We ran r2SCAN on HSE06 geometries on manganese incorporated on the gallium sublattice in IGZO in #10 (Ga and Zn ordered in rows, charge +2, spin 1, about Cs symmetry, nucleus: O with 1 Mn at 1.82 Å and 3 In at 2.27 to 2.34 Å, 1.82 Å from the atom with the most spin) (remark: in a test radical the isotropic part was over 25% off the all-electron value) and found that its isotropic ¹⁷O HFCC is -2.77 MHz and its b(¹⁷O) in A∥ = a + 2b is 3.30 MHz.
When the reaction O-GaMe2* + H2O → O-GaMe(OH)* + CH4 (co-reactant's ligand exchange; following O-H* + GaMe3 → O-GaMe2* + CH4; the grafted Ga is bonded to one O and one OH of the surface) on α-cristobalite SiO₂(101) terminated by 4.9 non-geminal single silanol groups per nm² (surface supercell of 1.63 nm²) is calculated with ωB97M-V//r2SCAN+rVV10 with a CCSD(T) cluster correction (remark: not checked against measurements), the adsorption energy before reaction (negative if bound) is -0.84 eV, the energy change on going from the separated reactants to the separated products is -0.53 eV, the reaction energy from separated reactants to adsorbed products, before desorption is -0.70 eV and the product desorption energy is 0.17 eV.